Calculated properties

r²SCAN+SOC run on monoclinic Y3LuCo4 [Cm] finished: near-Fermi-level density of states (DOS, window half-width ≈ 0.2 eV) = 0.933 states/eV per atom
r²SCAN run on monoclinic ordered Sc0.25In0.25Al0.5N [C2/m], at a pressure of 2 GPa finished: theoretical minimum direct band gap = 2.494 eV
r²SCAN run on orthorhombic CoGe2 [Cmce], (100) in-plane biaxial strain of +3%, no out-of-plane cell relaxation finished: near-Fermi-level density of states (DOS, window half-width ≈ 0.4 eV) = 0.459 states/eV per atom, strain energy per atom = 25.25 meV/atom, average of the two in-plane principal stresses (tension taken as positive) = 8.773 GPa
optB88-vdW run on trigonal GeSn2Te3 [P-3m1] finished: mean atomic volume = 32.4 Å³ per atom
mBEEF run on rhombohedral ordered K2Se0.5Te0.5 [R-3m] finished: mean atomic volume = 42.1 Å³ per atom
r²SCAN run on RuPt2Li [P4/mmm] finished: near-Fermi-level density of states (DOS, window half-width ≈ 0.2 eV) = 0.874 states/eV per atom, mean magnitude of the group velocity on the Fermi surface = 4.078 10⁵ m/s, isotropically averaged Drude plasma energy = 6.382 eV, basal-plane Drude plasma energy ħω_p = 7.353 eV, Drude plasma energy ħω_p along the c axis = 3.749 eV, orientation-averaged ρλ product = 6.793 10⁻¹⁶ Ω m²
r²SCAN run on tetragonal La2TiNbGe2 [P-4m2] finished: lowest q = 0 optical phonon frequency ν_opt (minus sign if imaginary) = 77.99 cm-1
PBEsol run on cubic Ra2LaAsO6 [Fm-3m] (remark: without LO-TO splitting) finished: maximum zone-center phonon frequency (no LO-TO splitting) = 692 cm-1